According to DFT-HSE06, polar o-ZrO₂ with 3.12% of the cations replaced by Ni and 1.56% of the O sites left vacant as compensation (σ = 0, single SQS configuration, Zr₃₁NiO₆₃) (remark: not checked against measurements) has a calculated band gap (counting any defect levels) of 4.55 eV.

At the r2SCAN-D4//ωB97X-D3(BJ) level, the gas-phase dissociative electron attachment e⁻ + EtCp → C7H8⁻ (SMILES CCC1=CC=C[C]1) + H (parent molecule: ethylcyclopentadienyl radical) (remark: not checked against measurements) shows a thermochemical threshold energy at 0 K of 3.10 eV.

According to r2SCAN with HSE06 band edges, interstitial Fe in beta-carborundum (using elemental reference phases for the atomic chemical potentials) (remark: a lower state may be missing; not checked against measurements) has a formation energy with Fermi level in mid gap of 4.70 eV and a most stable charge with Fermi level in mid gap of 2 e.

At the DFT-r2SCAN level, polar o-ZrO₂ with 6.25% of the cations replaced by Gd and 1.56% of the O sites left vacant as compensation (-2% biaxially strained (111) film, disorder represented by a single Zr₃₀Gd₂O₆₃ SQS, concerted polarization flip, polar and spacer layers exchanging roles) (remark: not checked against measurements; the polar phase is strongly distorted) shows a switching barrier of 23.8 meV per formula unit, an energy of the reversed state relative to the start, with the dopants left in place of 13.4 meV per formula unit and a spontaneous polarization (half the charge switched along c) of 42.4 μC/cm².

At the ωB97M-V//PBE0-D3(BJ) level, the gas-phase reaction Si(CH2SiMe3)Cl3 → SiCl3 + CH2SiMe3 shows a bond dissociation enthalpy at 298 K of 404.9 kJ/mol, a Gibbs energy of reaction at 298 K and 1 bar of 344 kJ/mol, a Gibbs energy of reaction at 500 K and 1 bar of 301 kJ/mol and a Gibbs energy of reaction at 700 K and 1 bar of 259 kJ/mol.

At the ωB97X-D3(BJ) level, gaseous V(O)H3 (name: trihydridooxovanadium) shows a Hirshfeld charge on the V atom of 0.52 e, a Hirshfeld charge on the O atom of -0.25 e and a Hirshfeld charge on each H atom of -0.09 e.

According to DFT (LDA), wurtzite AlN with Sc on 8.33% of the cation sites ((0001) film at +3% biaxial strain, one quasi-random Al44Sc4N48 cell) (remark: not checked against measurements) has a longitudinal sound speed along c at open circuit of 9.55 km/s.

At the ωB97M-V//ωB97X-D3(BJ) level, gaseous Li(O2CH) (name: (formato)lithium) shows a change in the cation's energy on relaxing from the neutral's geometry (the cation is rearranged) of -1.12 eV.